DFT results

Formula  Theory  Remark  Formation energy (against CH4(g), H2O(g) and H2(g)) [eV]
cyclic surface species [C(C(C)(CH2))CCC(CH3)(O)CHCH] on Ru(10-11)  RPBE//rev-vdW-DF2  the same calculation in rev-vdW-DF2 missed its lab check  12.82